Simulation summary

crystal	symmetry	theory	modulus of rigidity (G) [GPa]	elastic modulus (E) [GPa]
AgH2PS	P21/c	r²SCAN	12	32